First-principles data

## H interstitial near the interface of noncrystalline SiO2 on noncrystalline InGaZnO4 (model 2), distance to interface 1 = 0.6 Å, in a-InGaZnO4, CN(O) = 1 at q = +1, CN(In) = 1 and CN(Zn) = 1 at q = -1
HSE results
remark: one site in one model
net magnetic moment (spin only) in charge state -1: 0.00 μ_B
shortest bond distance from the H atom, to a neighbouring In, charge state -1: 1.763 angstrom
net atomic charge on the H atom from IAO population analysis, charge state -1: -0.32 e

## C dangling bond back-bonded to three Si atoms near the interface of SiO2 on the polar faces of 4H-SiC (model 3), 0.9 Å deep in 4H-SiC, interface 2, C-face (000-1) 4H-SiC/SiO2
HSE results
remark: one site in one model
net magnetic moment (spin only) in charge state -1: 0.00 μ_B
shortest bond distance from the C atom, to a neighbouring Si, charge state -1: 1.796 angstrom
net atomic charge on the C atom from IAO population analysis, charge state -1: -1.19 e

## Si vacancy near the interface of SiO2 on Si(001) under 1.5% biaxial compression, 7.7 Å on the Si side of interface 1, site bonded to 4 Si atoms
HSE results
remark: one site in one model
net magnetic moment (spin only) in charge state 0: 0.00 μ_B
shortest Si···Si separation across the vacancy, charge state 0: 2.68 angstrom